Relaxed structures from a DFT study of these cases:
- a regular As-As bond with added H near the interface of Al2O3 on As-terminated GaAs(001)
- a regular As-As bond near the interface of Al2O3 on As-terminated GaAs(001)

They can include metastable forms and reference structures, such as a clean host or a free molecule. Learned potentials proposed many of the starting structures, and made any amorphous part.

A periodic cell (Al56As56Ga48H5O78, net moment 1 μB), relaxed in r2SCAN:
243
Lattice="11.3358 0 0 0 11.3358 0 -0.0883 -0.3394 31.3893" pbc="T T T"
As 9.626 3.481 0.052
As 3.631 3.536 0.275
As 1.119 6.544 0.266
As 7.54 7.323 0.312
As 0.87 0.415 0.376
H 0.054 5.489 0.515
As 10.325 10.037 0.56
As 4.853 10.169 0.738
As 6.564 0.604 0.915
Ga 8.58 5.3 1.401
Ga 11.163 2.54 1.63
Ga 2.705 5.293 1.69
Ga 5.38 2.693 1.756
Ga 0.038 8.087 1.811
Ga 5.896 8.199 1.878
Ga 2.753 11.04 1.887
Ga 8.574 10.961 2.079
As 7.069 3.996 3.002
As 4.233 6.764 3.046
As 9.839 6.702 3.122
As 1.314 3.878 3.154
As 4.121 1.188 3.284
As 9.933 1.184 3.294
As 1.437 9.507 3.251
As 7.141 9.562 3.45
Ga 5.646 5.356 4.494
Ga 8.408 2.6 4.576
Ga 11.269 5.322 4.561
Ga 2.867 8.099 4.617
Ga -0.002 10.997 4.632
Ga 2.71 2.574 4.679
Ga 8.546 8.07 4.715
Ga 5.602 11.064 4.662
As 7.044 1.151 6.024
As 4.219 3.985 5.995
As 9.847 3.957 6.028
As 1.389 6.716 5.999
As 7.02 6.714 6.041
As 4.209 9.592 6.035
As 1.365 1.091 6.071
As 9.929 9.579 6.054
Ga 11.258 2.512 7.444
Ga 5.615 2.561 7.427
Ga 0.011 8.16 7.438
Ga 5.638 8.188 7.442
Ga 8.47 11.026 7.425
Ga 8.445 5.339 7.471
Ga 2.803 5.355 7.455
Ga 2.8 11.017 7.466
As 4.226 1.124 8.848
As 1.366 3.923 8.848
As 9.886 6.775 8.842
As 9.861 1.101 8.873
As 7.027 3.936 8.879
As 4.209 6.795 8.867
As 1.381 9.593 8.862
As 7.054 9.612 8.851
Ga 2.795 2.523 10.272
Ga 8.439 2.519 10.292
Ga 11.277 5.342 10.26
Ga 5.633 5.386 10.278
Ga 2.798 8.214 10.289
Ga 8.476 8.189 10.267
Ga 11.277 10.988 10.271
Ga 5.653 11.06 10.27
As 1.37 1.076 11.65
As 7.07 1.101 11.737
As 4.216 3.974 11.673
As 9.819 3.977 11.693
As 1.362 6.77 11.655
As 7.069 6.782 11.704
As 9.847 9.597 11.718
As 4.216 9.663 11.674
Ga 11.233 2.482 12.99
Ga 5.673 8.274 13.047
Ga 5.663 2.592 13.086
Ga 2.795 5.396 13.082
Ga 11.241 8.114 13.081
Ga 2.801 11.061 13.125
Ga 8.424 5.367 13.217
Ga 8.471 11.016 13.205
As 1.315 3.906 14.336
As 4.292 6.851 14.448
As 1.368 9.513 14.431
As 9.943 1.122 14.537
As 4.216 1.243 14.486
As 9.868 6.779 14.643
As 6.994 9.594 14.614
As 7.012 3.925 14.659
Ga 2.84 2.778 15.846
Ga 5.611 -0.142 15.922
Ga 11.194 5.095 15.878
Ga 2.829 8.189 15.873
Ga -0.005 10.879 15.875
Ga 5.495 5.383 15.998
Ga 8.508 2.468 16.061
Ga 8.481 8.244 16.112
H 2.13 1.647 16.88
As 1.88 6.144 16.968
As 3.702 10.126 17.204
As 9.465 10.165 17.166
As 3.694 4.482 17.42
As 7.012 1.077 17.543
As 10.135 3.601 17.461
As 7.064 6.686 17.512
As 1.628 0.094 17.648
H 5.923 2.174 17.714
H 1.418 6.444 18.374
Al 8.716 5.192 18.584
Al 10.051 9.813 19.419
Al 4.267 10.212 19.555
O 9.752 6.083 19.696
Al 6.413 7.359 19.742
O 10.91 8.299 19.95
O 5.336 0.251 20.112
O 8.201 4.303 20.141
O 5.1 8.692 20.06
O 8.415 10.102 20.134
O 2.737 1.937 20.25
O 2.253 7.44 20.242
Al 7.279 0.093 20.326
O 2.628 10.249 20.278
Al 1.489 0.514 20.423
O 5.486 3.212 20.419
Al 1.209 9.031 20.399
O 5.143 6.217 20.462
O 0.06 10.607 20.475
O 8.268 1.568 20.572
Al 4.452 1.756 20.578
O 0.268 1.919 20.609
O 0.37 4.59 20.615
Al 3.957 7.512 20.724
Al 7.256 3.037 20.808
O 2.857 4.632 20.806
Al 1.565 5.863 20.797
O 7.766 7.706 20.805
Al 1.545 3.22 20.934
Al 9.901 4.726 20.923
Al 9.613 7.391 20.924
Al 4.605 4.658 21.139
Al 9.997 1.627 21.298
Al 7.887 9.2 21.876
O 9.706 3.24 22.07
O 7.218 10.886 22.139
O 9.76 6.022 22.176
O 9.621 8.869 22.159
O 1.067 8.996 22.18
O 1.782 0.589 22.295
O 4.404 1.67 22.349
Al 10.951 10.094 22.388
O 10.147 0.377 22.518
O 1.343 6.322 22.514
O 3.778 7.681 22.458
O 7.018 2.88 22.59
O 1.493 3.408 22.888
O 4.859 4.499 22.856
Al 3.414 0.357 23.03
Al 2.082 7.868 23.033
O 4.169 10.217 22.982
O 6.695 8.487 23.174
Al 4.954 8.774 23.279
Al 5.456 2.581 23.448
Al 8.577 3.034 23.42
Al 1.357 1.769 23.58
Al 1.323 5.018 23.71
Al 7.524 0.198 23.768
Al 9.551 5.906 23.9
O 8.644 1.526 24.246
O 11.224 10.308 24.195
O 6.021 0.916 24.372
O 8.504 4.484 24.368
Al 10.06 0.385 24.536
O 2.755 1.105 24.507
O 8.767 7.363 24.462
O -0.025 1.781 24.616
Al 4.614 5.033 24.591
O 2.772 5.577 24.592
O 8.67 10.388 24.571
O 11.113 5.339 24.654
O 2.075 8.452 24.686
Al 6.756 7.635 24.827
O 4.96 3.296 24.953
O 6.299 5.904 25.022
O 4.943 8.208 24.951
Al 9.132 8.861 25.344
Al 0.794 9.493 25.406
Al 7.513 4.864 25.838
Al 3.504 8.976 25.815
Al 5.62 0.345 26.006
O 4.262 10.57 25.967
Al 2.864 0.523 26.196
O 7.584 8.495 26.267
O 10.74 8.723 26.296
Al -0.011 1.966 26.395
Al 2.747 6.011 26.382
O 1.919 10.326 26.407
O 10.313 0.495 26.511
O 4.166 5.021 26.491
Al 10.834 5.102 26.489
O 8.999 5.601 26.608
Al 4.741 3.365 26.73
O 4.468 1.496 26.843
O 1.715 1.853 26.827
O 7.002 0.041 26.933
O 10.624 3.448 26.97
O 6.568 3.809 26.964
O 1.151 5.592 26.965
O 3.182 7.66 26.975
Al 7.718 8.386 27.994
Al 11.124 8.667 28.114
Al 10.336 0.298 28.282
O 3.771 3.138 28.427
Al 8.842 5.643 28.386
O 7.428 6.72 28.494
Al 1.731 2.346 28.573
O 9.413 8.587 28.625
Al 6.951 0.119 28.65
O 11.209 1.756 28.736
Al 6.826 3.555 28.739
O 10.56 5.504 28.66
O 1.052 7.605 28.683
O 0.201 10.324 28.671
Al 4.453 1.382 28.75
Al 2.97 7.693 28.767
O 8.496 4.006 28.876
Al 1.057 5.725 28.904
O 5.149 -0.254 28.993
O 6.246 1.914 28.995
O 8.809 -0.003 29.121
O 2.67 0.876 29.074
Al 10.548 3.522 29.071
O 1.071 3.882 29.15
O 2.92 5.882 29.078
O 7.111 9.519 29.227
O 4.849 7.777 29.298
O 5.676 4.845 29.4
O 2.949 9.415 29.381
Al 3.917 4.477 29.634
Al 1.757 10.732 29.562
Al 6.114 6.557 29.745
Al 4.765 9.535 29.742
Al 8.802 9.71 29.967
H 6.852 0.429 30.848

A periodic cell (Al56As56Ga48H5O78, net moment 1 μB), relaxed in r2SCAN:
243
Lattice="11.3358 0 0 0 11.3358 0 -0.0883 -0.3394 31.3893" pbc="T T T"
As 9.626 3.469 0.056
As 3.637 3.529 0.272
As 1.124 6.535 0.275
As 7.535 7.302 0.318
As 0.873 0.401 0.384
H 0.057 5.479 0.51
As 10.323 10.023 0.556
As 4.853 10.152 0.743
As 6.562 0.588 0.925
Ga 8.573 5.279 1.41
Ga 11.162 2.518 1.632
Ga 2.703 5.271 1.699
Ga 5.377 2.676 1.765
Ga 0.036 8.068 1.822
Ga 5.895 8.175 1.883
Ga 2.754 11.017 1.897
Ga 8.575 10.939 2.084
As 7.071 3.969 3.018
As 4.235 6.737 3.058
As 9.839 6.677 3.133
As 1.316 3.849 3.162
As 4.123 1.163 3.297
As 9.935 1.16 3.303
As 1.439 9.484 3.264
As 7.144 9.535 3.456
Ga 5.647 5.326 4.511
Ga 8.411 2.568 4.591
Ga 11.272 5.292 4.572
Ga 2.869 8.067 4.63
Ga -0.001 10.972 4.647
Ga 2.708 2.543 4.696
Ga 8.546 8.042 4.729
Ga 5.608 11.032 4.674
As 7.053 1.113 6.041
As 4.224 3.949 6.012
As 9.855 3.921 6.043
As 1.397 6.678 6.014
As 4.221 9.551 6.049
As 1.368 1.057 6.094
As 7.026 6.68 6.059
As 9.935 9.546 6.069
Ga 5.619 2.518 7.443
Ga 8.479 10.987 7.448
Ga 11.262 2.48 7.473
Ga 2.809 5.314 7.478
Ga 8.452 5.301 7.487
Ga 0.019 8.123 7.451
Ga 5.646 8.145 7.472
Ga 2.808 10.97 7.477
As 4.23 1.075 8.86
As 9.87 1.058 8.904
As 1.375 3.886 8.882
As 7.037 3.889 8.893
As 4.219 6.741 8.9
As 9.899 6.734 8.856
As 1.405 9.537 8.881
As 7.068 9.569 8.88
Ga 2.802 2.462 10.295
Ga 8.438 2.476 10.321
Ga 5.643 5.319 10.308
Ga 11.287 5.315 10.292
Ga 8.498 8.141 10.292
Ga 2.807 8.152 10.33
Ga -0.024 10.944 10.282
Ga 5.652 11.012 10.29
As 1.394 1.015 11.692
As 4.228 3.889 11.704
As 9.834 3.934 11.71
As 1.375 6.716 11.721
As 7.086 6.723 11.718
As 9.906 9.543 11.725
As 4.228 9.607 11.705
As 7.05 1.061 11.76
Ga 11.25 2.441 13.011
Ga 2.798 5.287 13.117
Ga 5.685 8.202 13.066
Ga 8.506 10.968 13.15
Ga 5.636 2.511 13.173
Ga 8.442 5.318 13.237
Ga 11.296 8.109 13.165
Ga 2.828 10.992 13.182
As 1.35 3.787 14.413
As 4.288 6.756 14.442
As 9.907 1.093 14.507
As 7.098 9.524 14.545
As 4.21 1.135 14.609
As 1.395 9.527 14.564
As 7.017 3.886 14.684
As 9.9 6.721 14.663
Ga 11.22 5.039 15.898
Ga 2.875 8.093 15.907
Ga 0.024 11.033 15.933
Ga 5.762 11.065 15.905
Ga 2.719 2.547 16.04
Ga 5.478 5.31 16.025
Ga 8.517 2.435 16.068
Ga 8.525 8.204 16.113
As 1.908 6.051 17.015
As 4.301 9.61 17.187
As 9.536 10.117 17.157
H 2.604 -0.113 17.302
As 1.467 0.935 17.488
As 7.06 1.02 17.547
As 10.097 3.608 17.485
As 3.699 4.359 17.456
As 7.024 6.706 17.513
H 5.937 2.087 17.69
H 1.443 6.344 18.427
Al 8.685 5.229 18.594
Al 10.041 9.842 19.419
Al 4.283 10.218 19.515
O 9.737 6.124 19.687
Al 6.406 7.406 19.759
O 10.925 8.334 19.958
O 5.306 0.288 20.075
O 8.413 10.136 20.129
O 2.572 10.341 20.062
O 8.182 4.35 20.153
O 2.263 7.51 20.244
O 5.111 8.74 20.18
Al 7.272 0.131 20.284
Al 1.453 0.613 20.343
O 2.728 2.016 20.252
O 5.477 3.243 20.417
Al 1.214 9.095 20.376
O 0.059 10.667 20.41
O 5.144 6.244 20.459
O 8.254 1.611 20.564
Al 4.438 1.791 20.566
O 0.246 1.997 20.622
O 0.356 4.652 20.616
Al 7.243 3.076 20.816
O 2.842 4.705 20.811
Al 1.547 5.934 20.783
Al 3.961 7.53 20.753
O 7.771 7.746 20.808
Al 1.534 3.289 20.939
Al 9.888 4.769 20.922
Al 9.614 7.431 20.922
Al 4.593 4.689 21.131
Al 9.977 1.678 21.291
Al 7.887 9.247 21.866
O 9.685 3.286 22.071
O 9.63 8.918 22.148
O 7.207 10.93 22.118
O 1.77 0.625 22.245
O 9.748 6.065 22.172
O 1.102 9.085 22.155
O 4.399 1.691 22.338
Al 10.96 10.147 22.373
O 10.146 0.417 22.498
O 1.316 6.385 22.507
O 3.771 7.681 22.484
O 7.004 2.914 22.594
O 1.484 3.453 22.879
O 4.843 4.522 22.85
O 4.123 10.229 22.916
Al 3.391 0.382 22.999
Al 2.074 7.923 23.023
O 6.692 8.535 23.171
Al 4.947 8.813 23.259
Al 5.439 2.607 23.442
Al 8.562 3.073 23.422
Al 1.338 1.798 23.543
Al 1.309 5.067 23.693
Al 7.514 0.231 23.75
Al 9.538 5.943 23.895
O 8.636 1.557 24.234
O 11.224 10.351 24.182
O 6.011 0.94 24.362
O 8.491 4.522 24.37
Al 10.052 0.419 24.524
O 2.729 1.121 24.478
O 8.755 7.398 24.458
O -0.034 1.816 24.595
Al 4.599 5.06 24.584
O 11.101 5.374 24.644
O 2.757 5.609 24.585
O 8.663 10.421 24.557
O 2.058 8.491 24.68
Al 6.74 7.674 24.821
O 4.945 3.321 24.947
O 4.935 8.255 24.939
O 6.283 5.94 25.02
Al 9.117 8.895 25.34
Al 0.781 9.535 25.402
Al 7.5 4.903 25.841
Al 3.491 9.004 25.806
O 4.246 10.602 25.936
Al 5.61 0.369 25.995
Al 2.853 0.553 26.174
O 7.573 8.525 26.267
O 10.729 8.761 26.288
Al -0.014 1.999 26.374
Al 2.731 6.036 26.375
O 1.909 10.358 26.407
O 10.312 0.526 26.496
O 4.149 5.044 26.484
Al 10.824 5.124 26.473
O 8.996 5.63 26.613
Al 4.729 3.39 26.724
O 4.458 1.519 26.834
O 1.71 1.883 26.812
O 6.987 0.059 26.927
O 10.619 3.474 26.958
O 6.557 3.837 26.959
O 1.134 5.621 26.962
O 3.172 7.685 26.966
Al 7.712 8.404 27.994
Al 11.118 8.69 28.106
Al 10.334 0.327 28.267
O 3.76 3.157 28.421
Al 8.838 5.66 28.394
O 7.422 6.738 28.495
Al 6.943 0.138 28.644
Al 1.725 2.366 28.561
O 9.409 8.605 28.618
Al 4.443 1.399 28.743
O 11.207 1.78 28.732
Al 6.817 3.573 28.733
O 10.552 5.516 28.685
O 1.043 7.626 28.681
O 0.193 10.348 28.664
Al 2.964 7.712 28.761
O 8.487 4.022 28.878
Al 1.047 5.744 28.903
O 5.141 -0.238 28.993
O 6.238 1.931 28.987
O 8.807 0.021 29.106
O 2.66 0.895 29.064
Al 10.546 3.542 29.08
O 1.07 3.902 29.146
O 2.913 5.902 29.074
O 7.113 9.54 29.228
O 4.845 7.794 29.293
O 5.665 4.861 29.393
O 2.943 9.433 29.376
Al 3.906 4.492 29.633
Al 1.75 10.75 29.554
Al 6.106 6.57 29.745
Al 4.757 9.551 29.742
Al 8.808 9.738 29.954
H 6.85 0.416 30.857

A periodic cell (Al56As56Ga48H5O78, net moment 1 μB), relaxed in r2SCAN:
243
Lattice="11.3358 0 0 0 11.3358 0 -0.0883 -0.3394 31.3893" pbc="T T T"
As 9.629 3.462 0.05
As 3.642 3.519 0.263
As 1.126 6.524 0.271
As 7.541 7.294 0.311
As 0.876 0.394 0.382
H 0.06 5.467 0.507
As 10.327 10.015 0.547
As 4.859 10.144 0.739
As 6.569 0.58 0.921
Ga 8.576 5.269 1.411
Ga 11.166 2.509 1.631
Ga 2.708 5.258 1.698
Ga 5.383 2.667 1.763
Ga 0.04 8.057 1.82
Ga 5.901 8.164 1.882
Ga 2.76 11.007 1.895
Ga 8.582 10.928 2.084
As 7.079 3.955 3.019
As 4.243 6.722 3.057
As 9.846 6.664 3.132
As 1.324 3.835 3.162
As 9.944 1.147 3.303
As 4.131 1.151 3.295
As 1.446 9.47 3.261
As 7.152 9.522 3.455
Ga 5.656 5.311 4.515
Ga 8.42 2.552 4.596
Ga 11.28 5.277 4.576
Ga 2.876 8.052 4.631
Ga 2.718 2.527 4.7
Ga 8.554 8.028 4.732
Ga 0.008 10.957 4.651
Ga 5.616 11.018 4.677
As 7.064 1.094 6.046
As 4.236 3.929 6.017
As 9.866 3.904 6.047
As 1.407 6.66 6.018
As 1.381 1.037 6.099
As 7.038 6.662 6.063
As 4.23 9.535 6.05
As 9.947 9.527 6.073
Ga 5.632 2.497 7.453
Ga 11.275 2.46 7.479
Ga 2.821 5.294 7.484
Ga 8.465 5.281 7.496
Ga 0.03 8.102 7.461
Ga 5.656 8.129 7.475
Ga 2.821 10.948 7.489
Ga 8.491 10.967 7.456
As 9.887 1.035 8.91
As 4.247 1.051 8.872
As 1.391 3.861 8.889
As 7.053 3.866 8.903
As 4.233 6.723 8.902
As 9.914 6.711 8.868
As 1.419 9.512 8.893
As 7.081 9.546 8.886
Ga 2.817 2.438 10.309
Ga 8.458 2.45 10.332
Ga 5.657 5.303 10.313
Ga 11.305 5.288 10.305
Ga 2.822 8.122 10.345
Ga 8.51 8.118 10.304
Ga -0.008 10.921 10.297
Ga 5.671 10.985 10.306
As 1.414 0.986 11.708
As 4.242 3.879 11.707
As 9.859 3.902 11.725
As 1.393 6.68 11.741
As 7.103 6.694 11.731
As 9.916 9.519 11.735
As 4.244 9.577 11.718
As 7.074 1.036 11.774
Ga 11.274 2.41 13.035
Ga 5.696 8.168 13.08
Ga 5.654 2.501 13.164
Ga 2.81 5.247 13.152
Ga 8.466 5.285 13.249
Ga -0.025 8.085 13.17
Ga 8.529 10.944 13.177
Ga 2.849 10.961 13.206
As 9.954 1.05 14.541
As 1.387 3.72 14.463
As 4.306 6.721 14.47
As 4.253 1.122 14.597
As 1.42 9.471 14.577
As 7.11 9.49 14.558
As 7.047 3.846 14.696
As 9.933 6.68 14.674
Ga 11.249 4.994 15.921
Ga 2.912 8.068 15.948
Ga 5.771 11.037 15.899
Ga 5.5 5.263 16.032
Ga 0.088 10.98 15.977
Ga 8.559 2.406 16.087
Ga 2.764 2.454 16.103
Ga 8.54 8.158 16.106
As 1.942 6.002 17.048
As 4.088 9.835 17.135
As 9.543 10.084 17.135
As 1.486 0.872 17.548
As 10.118 3.583 17.526
As 3.736 4.308 17.478
As 7.035 6.679 17.513
As 7.082 0.983 17.553
H 5.965 2.054 17.717
H 1.459 6.242 18.472
Al 8.694 5.221 18.584
H 2.394 10.58 18.886
Al 10.039 9.849 19.388
Al 4.507 10.19 19.397
O 9.728 6.133 19.69
Al 6.438 7.373 19.751
O 2.604 10.295 19.86
O 10.905 8.334 19.96
O 5.33 0.305 20.081
O 8.44 10.156 20.139
O 8.167 4.371 20.164
O 2.269 7.539 20.235
O 5.164 8.726 20.18
Al 7.302 0.158 20.263
Al 1.355 0.736 20.303
O 2.701 2.057 20.255
O 5.462 3.25 20.415
Al 1.168 9.057 20.361
O 0.102 10.67 20.36
Al 4.42 1.8 20.547
O 5.151 6.241 20.453
O 8.249 1.644 20.57
O 0.199 2.071 20.639
O 0.343 4.687 20.633
Al 3.977 7.536 20.733
Al 7.224 3.099 20.818
O 2.832 4.739 20.812
Al 1.537 5.965 20.765
O 7.779 7.762 20.814
Al 9.871 4.787 20.928
Al 9.601 7.435 20.927
Al 1.526 3.343 20.953
Al 4.582 4.697 21.125
Al 9.942 1.72 21.311
Al 7.9 9.27 21.863
O 9.667 3.318 22.095
O 1.139 9.127 22.128
O 7.218 10.95 22.107
O 1.757 0.638 22.196
O 9.735 6.081 22.18
O 9.646 8.932 22.153
O 4.383 1.7 22.321
Al 10.971 10.164 22.372
O 10.158 0.43 22.474
O 1.307 6.418 22.496
O 3.78 7.687 22.465
O 6.987 2.931 22.596
O 4.826 4.526 22.844
O 4.095 10.231 22.831
O 1.477 3.472 22.878
Al 3.376 0.39 22.97
Al 2.088 7.942 23.01
O 6.691 8.566 23.167
Al 4.944 8.838 23.236
Al 5.42 2.618 23.431
Al 8.537 3.094 23.434
Al 1.321 1.806 23.518
Al 7.509 0.241 23.743
Al 1.296 5.095 23.686
Al 9.524 5.957 23.901
O 8.633 1.564 24.218
O 11.236 10.373 24.171
O 6.001 0.946 24.348
O 2.705 1.111 24.45
O 8.473 4.541 24.38
Al 10.049 0.43 24.524
O 8.738 7.413 24.456
O 8.667 10.433 24.549
O -0.042 1.828 24.582
Al 4.585 5.069 24.578
O 11.09 5.394 24.642
O 2.747 5.631 24.575
O 2.054 8.511 24.663
Al 6.726 7.693 24.812
O 4.929 3.327 24.94
O 4.923 8.281 24.916
O 6.266 5.959 25.017
Al 9.104 8.905 25.341
Al 0.777 9.547 25.398
Al 7.485 4.928 25.847
Al 3.481 9.019 25.799
O 4.239 10.618 25.9
Al 5.604 0.381 25.985
Al 2.846 0.564 26.156
O 7.558 8.54 26.263
O 10.722 8.774 26.277
Al -0.017 2.013 26.364
Al 2.722 6.047 26.37
O 1.911 10.364 26.402
O 10.312 0.535 26.482
O 4.137 5.051 26.473
Al 10.815 5.138 26.478
O 8.986 5.648 26.614
Al 4.718 3.399 26.719
O 4.448 1.525 26.823
O 1.708 1.894 26.793
O 6.98 0.07 26.916
O 10.609 3.483 26.945
O 6.544 3.849 26.953
O 1.128 5.631 26.957
O 3.167 7.696 26.956
Al 7.703 8.409 27.99
Al 11.113 8.696 28.101
Al 10.332 0.333 28.256
O 3.751 3.163 28.411
Al 8.831 5.669 28.397
Al 1.724 2.374 28.547
O 7.411 6.744 28.488
Al 6.938 0.144 28.636
O 9.402 8.609 28.608
Al 4.436 1.403 28.737
O 11.205 1.787 28.712
Al 6.808 3.58 28.728
O 10.548 5.521 28.675
O 1.039 7.633 28.675
O 0.189 10.354 28.652
Al 2.962 7.719 28.754
O 8.478 4.03 28.873
Al 1.044 5.751 28.903
O 5.134 -0.235 28.981
O 6.231 1.937 28.976
O 8.805 0.026 29.092
O 2.653 0.899 29.05
Al 10.543 3.546 29.079
O 1.066 3.907 29.136
O 2.91 5.908 29.065
O 7.109 9.549 29.221
O 4.842 7.799 29.285
O 5.656 4.865 29.387
O 2.94 9.439 29.368
Al 1.746 10.755 29.549
Al 3.899 4.495 29.63
Al 6.1 6.574 29.744
Al 4.754 9.556 29.738
Al 8.806 9.745 29.948
H 6.857 0.405 30.851

A periodic cell (Al56As56Ga48H5O78, charge +1), relaxed in r2SCAN:
243
Lattice="11.3358 0 0 0 11.3358 0 -0.0883 -0.3394 31.3893" pbc="T T T"
As 9.622 3.478 0.053
As 3.627 3.527 0.281
As 1.115 6.538 0.269
As 7.544 7.327 0.311
As 0.869 0.416 0.379
H 0.051 5.485 0.528
As 10.326 10.037 0.563
As 4.854 10.172 0.741
As 6.566 0.604 0.916
Ga 8.582 5.303 1.396
Ga 11.165 2.539 1.625
Ga 2.706 5.291 1.689
Ga 5.383 2.693 1.754
Ga 0.039 8.089 1.809
Ga 5.9 8.202 1.876
Ga 2.755 11.042 1.885
Ga 8.576 10.963 2.078
As 7.073 3.998 2.998
As 4.236 6.766 3.042
As 9.841 6.704 3.12
As 1.316 3.878 3.152
As 1.441 9.508 3.248
As 4.124 1.189 3.283
As 9.936 1.186 3.292
As 7.143 9.564 3.45
Ga 5.65 5.358 4.484
Ga 8.412 2.603 4.566
Ga 11.272 5.324 4.553
Ga 2.871 8.1 4.608
Ga 0.003 10.998 4.623
Ga 2.713 2.576 4.673
Ga 8.55 8.072 4.708
Ga 5.605 11.066 4.654
As 7.048 1.154 6.016
As 4.224 3.987 5.987
As 9.851 3.959 6.022
As 1.394 6.717 5.991
As 7.025 6.716 6.035
As 4.212 9.594 6.029
As 9.934 9.581 6.047
As 1.369 1.092 6.066
Ga 11.263 2.515 7.43
Ga 5.621 2.565 7.411
Ga 2.81 5.358 7.439
Ga 0.017 8.16 7.422
Ga 5.644 8.192 7.428
Ga 8.474 11.029 7.407
Ga 8.451 5.342 7.459
Ga 2.804 11.018 7.454
As 4.233 1.129 8.836
As 1.373 3.928 8.836
As 9.893 6.779 8.833
As 7.061 9.616 8.839
As 9.864 1.104 8.861
As 7.031 3.94 8.869
As 4.216 6.797 8.857
As 1.388 9.591 8.853
Ga 2.805 2.531 10.249
Ga 11.287 5.346 10.241
Ga 8.481 8.193 10.248
Ga 11.277 10.985 10.245
Ga 5.661 11.064 10.246
Ga 8.446 2.526 10.27
Ga 5.644 5.396 10.261
Ga 2.809 8.215 10.272
As 1.377 1.075 11.62
As 1.367 6.777 11.648
As 7.078 1.104 11.721
As 4.223 3.984 11.661
As 9.825 3.986 11.676
As 7.078 6.79 11.696
As 9.852 9.599 11.706
As 4.235 9.66 11.659
Ga 11.229 2.466 12.943
Ga 5.69 8.28 13.04
Ga 5.694 2.618 13.054
Ga 2.811 5.419 13.062
Ga 11.241 8.118 13.07
Ga 2.789 11.041 13.074
Ga 8.439 5.38 13.197
Ga 8.476 11.014 13.182
As 1.286 3.917 14.302
As 4.248 1.205 14.43
As 1.373 9.524 14.416
As 9.934 1.139 14.508
As 4.302 6.871 14.454
As 7.033 3.939 14.645
As 9.878 6.784 14.641
As 7.014 9.598 14.612
Ga 3.017 2.917 15.613
Ga 0.027 10.952 15.822
Ga 5.657 -0.127 15.913
Ga 11.191 5.101 15.888
Ga 2.829 8.211 15.866
Ga 5.539 5.41 15.986
Ga 8.516 2.479 16.051
Ga 8.516 8.268 16.115
H 2.354 1.653 17.023
As 1.896 6.138 16.957
As 3.724 10.168 17.182
As 9.56 10.171 17.174
As 3.702 4.444 17.382
As 1.723 0.33 17.533
As 7.023 1.099 17.533
As 10.145 3.597 17.462
As 7.081 6.7 17.519
H 5.928 2.191 17.68
H 1.462 6.393 18.379
Al 8.717 5.181 18.597
Al 10.033 9.809 19.446
Al 4.253 10.214 19.554
O 9.747 6.074 19.708
Al 6.396 7.356 19.75
O 10.895 8.291 19.962
O 5.07 8.684 20.044
O 5.33 0.247 20.115
O 8.197 4.289 20.141
O 8.392 10.093 20.128
O 2.232 7.431 20.248
O 2.581 10.243 20.21
O 2.73 1.925 20.258
Al 7.267 0.081 20.37
O 5.477 3.211 20.425
Al 1.186 9.013 20.427
O 0.066 10.603 20.447
Al 1.479 0.512 20.461
O 5.125 6.211 20.456
O 8.254 1.558 20.58
Al 4.447 1.754 20.595
O 0.261 1.912 20.622
O 0.36 4.58 20.627
Al 3.938 7.506 20.732
Al 7.248 3.032 20.821
O 2.851 4.625 20.805
Al 1.553 5.854 20.819
O 7.75 7.699 20.814
Al 9.893 4.718 20.942
Al 9.599 7.38 20.938
Al 1.537 3.214 20.955
Al 4.598 4.655 21.157
Al 9.986 1.621 21.311
Al 7.871 9.18 21.902
O 9.693 3.232 22.079
O 9.745 6.016 22.19
O 9.61 8.864 22.16
O 1.058 8.994 22.198
O 7.216 10.872 22.158
O 1.784 0.577 22.309
O 4.397 1.673 22.362
Al 10.937 10.082 22.42
O 10.146 0.363 22.516
O 1.33 6.314 22.529
O 3.762 7.675 22.464
O 7.01 2.875 22.599
O 1.488 3.4 22.899
O 4.852 4.501 22.869
O 4.175 10.215 22.917
Al 3.421 0.353 23.05
Al 2.07 7.857 23.056
O 6.679 8.476 23.182
Al 4.938 8.772 23.287
Al 8.568 3.029 23.435
Al 5.451 2.577 23.465
Al 1.352 1.76 23.598
Al 1.311 5.012 23.733
Al 7.518 0.188 23.79
Al 9.538 5.901 23.919
O 11.22 10.305 24.214
O 8.64 1.515 24.251
O 6.011 0.91 24.378
O 8.489 4.478 24.378
O 2.751 1.095 24.519
O 8.756 7.364 24.468
Al 10.053 0.378 24.567
O -0.032 1.774 24.629
Al 4.605 5.031 24.608
O 2.763 5.58 24.603
O 8.666 10.376 24.582
O 11.101 5.333 24.667
O 2.066 8.456 24.699
Al 6.739 7.631 24.842
O 4.948 3.291 24.964
O 6.286 5.901 25.033
O 4.926 8.211 24.957
Al 9.119 8.85 25.367
Al 0.785 9.49 25.431
Al 3.491 8.976 25.836
Al 7.5 4.861 25.853
Al 5.612 0.343 26.017
O 4.254 10.57 25.952
Al 2.859 0.521 26.213
O 7.568 8.489 26.279
O 10.73 8.717 26.312
Al -0.02 1.963 26.415
Al 2.74 6.007 26.401
O 1.919 10.32 26.426
O 10.305 0.486 26.518
O 4.158 5.016 26.5
Al 10.823 5.102 26.51
O 8.986 5.601 26.614
Al 4.731 3.36 26.743
O 1.71 1.853 26.832
O 6.998 0.037 26.936
O 4.459 1.49 26.853
O 10.609 3.445 26.977
O 6.557 3.802 26.974
O 1.144 5.587 26.974
O 3.176 7.656 26.989
Al 7.703 8.379 28.008
Al 11.112 8.657 28.134
Al 10.327 0.288 28.293
O 3.759 3.133 28.435
Al 8.831 5.64 28.394
O 7.414 6.712 28.5
Al 1.728 2.344 28.58
O 9.398 8.578 28.637
Al 6.944 0.114 28.655
O 11.202 1.749 28.731
Al 6.818 3.549 28.749
O 10.552 5.503 28.654
O 1.045 7.599 28.696
O 0.193 10.316 28.68
Al 4.445 1.377 28.763
Al 2.963 7.688 28.782
O 8.488 4.002 28.882
Al 1.049 5.719 28.914
O 5.14 -0.261 28.992
O 6.238 1.908 29.002
O 8.799 -0.012 29.129
O 2.663 0.87 29.077
Al 10.537 3.514 29.072
O 2.913 5.875 29.083
O 1.059 3.877 29.156
O 7.097 9.514 29.237
O 4.84 7.769 29.31
O 5.669 4.837 29.412
O 2.945 9.411 29.39
Al 3.909 4.472 29.643
Al 1.751 10.725 29.566
Al 4.763 9.53 29.746
Al 6.105 6.55 29.756
Al 8.788 9.701 29.98
H 6.849 0.432 30.849
